With r2SCAN, we obtain for Ti2Sn (space group I4/mmm, #139) a mean Bader basin volume (Ti) of 14.4 Å³ and a mean Bader basin volume (Sn) of 26.3 Å³.
Calculations on Na2BeGeCl6 (space group R3, #146) with r²SCAN+rVV10 yield a field gradient Vzz (Be) of 0.97 ×10²¹ V/m², a field gradient's asymmetry (Be) of 0.00, a quadrupole coupling size (Be) of 1.24 MHz, a highest NQR line (Be) of 0.621 MHz, a field gradient Vzz (Ge) of -7.18 ×10²¹ V/m² and a field gradient's asymmetry (Ge) of 0.00.
With r2SCAN, we obtain for AgMoO2(AsO4) (space group P212121) an electron density of states mass of 3.5 m_e, an effective density of conduction states at 300 K of 1.6e+20 per cm³, a distance to the next conduction band of 0.00 eV, a hole mass of 15 m_e, a hole density of states mass of 18 m_e and an effective density of valence states at 300 K of 1.9e+21 per cm³.
With r²SCAN+SOC, we obtain for C14H19NO (space group Pc) a valence spin splitting of 2 meV and a conduction spin splitting of 0.00 meV.
Calculations on CoNiCu (space group P4/nmm, #129) with r2SCAN yield an absorption of a small sphere in water (400 to 700 nm) of 16 μm²/μm³ and an absorption of a small sphere in water (700 to 1350 nm) of 3.3 μm²/μm³.
With r2SCAN, we obtain for Mn5Si3-type V5Si3 a states at the Fermi level per eV per atom of its element (V 3d) of 0.81 and a states at the Fermi level per eV per atom of its element (Si 3p) of 0.047.
Calculations on Ac2HgO2S2 (space group P-3m1, #164) with r²SCAN+rVV10 yield a nearest neighbours (Hg–S) of 2.29 Å and a nearest neighbours (Ac–O) of 2.49 Å.
With r2SCAN, we obtain for Ba2Au3SnGe4 (space group P-4m2) a formation energy of -0.49 eV per atom.
With r2SCAN, we obtain for Rb2Li5B7O14 (space group Ama2, #40) a bulk modulus of 43 GPa.
Calculations on Ca2LaNi4Al2 (space group C2/m, #12) with r2SCAN yield a shear modulus of 27.3 GPa, a Young's modulus of 72.5 GPa, a Poisson ratio of 0.33, a density of 4.92 g/cm³, a hydrostatic bulk modulus of 69.3 GPa and a universal anisotropy index of 0.67.
With r2SCAN, we obtain for Ta4VW5 (space group P4/mmm, #123) a states at the Fermi level per eV per atom of its element (Ta 5d) of 0.49, a states at the Fermi level per eV per atom of its element (V 3d) of 0.94 and a states at the Fermi level per eV per atom of its element (W 5d) of 0.75.
With r2SCAN, we obtain for Ta5Ge (space group Cmmm, #65) a reflectance (450 nm) of 50 %, a reflectance (550 nm) of 56 %, a reflectance (633 nm) of 59 % and a reflectance (650 nm) of 59 %.